HgO4W (space group C2/c) was studied in r²SCAN, where its Debye-averaged speed of sound equals 2.16 km s⁻¹, its maximum speed of sound in any direction equals 5.41 km s⁻¹, its minimum sound velocity over all directions equals 1.60 km s⁻¹, its characteristic acoustic impedance of the polycrystalline material equals 34.0 MRayl and its Cahill minimum thermal conductivity κ_min at 300 K equals 0.71 W m-1 K-1.